Crystal; Space group; System; Theory; Lattice parameter a [Å]; Lattice constant c [Å]; avg. dopant–NN distance (6 neighbors) [Å]; Relative change in volume per atom [%]
hexagonal Ta2W3CN4; P-6m2; substitutional O impurity at the C site (O_C), 1 in 4; PBEsol; 2.895; 14.34; 2.233; -0.329